Calculated properties

1. amorphous oxide with a metal composition of In:Ga:Zn = 2:1:2, metal atom (of those within 4 Å) whose 1s level changes most at interstitial H (charge +1): HSE06 on r2SCAN geometries (remark: such values missed their lab check, which had only other elements; a learned potential made the glass; some sites include a lasting rearrangement of the glass) size of the quadrupole coupling C_Q of ¹¹⁵In (mean over 12 sites where that is In) 240 MHz, size of the quadrupole coupling C_Q of ¹¹⁵In (lowest of 12 sites where that is In) 142 MHz, size of the quadrupole coupling C_Q of ¹¹⁵In (highest of 12 sites where that is In) 402 MHz, scatter (1σ) of the size of the quadrupole coupling C_Q of ¹¹⁵In (over 12 sites where that is In) 83 MHz, size of the quadrupole coupling C_Q of ¹¹⁵In (mean over the 6 sites where it's bonded to 5 O) 280 MHz, size of the quadrupole coupling C_Q of ¹¹⁵In (mean over the 5 sites where it's bonded to 6 O) 193 MHz